Calculated properties

MgS4Ta2 [Pnnm, No. 58] by revPBE0 => theoretical electronic band gap 1.6 eV
GaInSe2 [Imm2, No. 44], 2D sheet, thickness 1 layer by HSE06+D3 => theoretical electronic band gap 2.5 eV
CaS5Sr4 (100) surface [I4/mmm, No. 139], 6.3 Å thick film by HISS => theoretical electronic band gap 2.5 eV
Ir2Mo (100) surface [Pnma, No. 62], 4.8 Å thick film by r²SCAN => theoretical electronic band gap 0.0 eV
Au4MgYZn2 (11-20) surface [R-3m, No. 166], 4.5 Å thick film by HSE06 => theoretical electronic band gap 0.0 eV
Cd2HgSeTe2 [Cm] by N12-SX => theoretical electronic band gap 0.8 eV
TlI-type BrTl, 2D sheet, thickness 1 layer by HSE06 => theoretical electronic band gap 3.9 eV; vs measured: bulk BrTl (cubic, Pm-3m): band gap 2.68 eV (298 K)
In4AlAs5 [I-4], (100) surface, 14.2 Å film by HSE06 => theoretical electronic band gap 1.4 eV